Simulation summary

Within DD-PBE0 on HSE06 geometries, a mercury-for-silicon substitution in 4H-SiC [P63mc] (4H polytype, charge +1, spin 3/2, on the hexagonal site of Si, about C3v symmetry, nucleus: Si with 4 C at 1.86 to 1.89 Å, 1.86 Å from the atom with the most spin, mean of 6 alike) (remark: the isotropic part lacks core polarization) is found to have a ²⁹Si isotropic hyperfine coupling constant of 6.45 MHz and an anisotropic ²⁹Si hyperfine constant b (A∥ = a + 2b) of -0.38 MHz.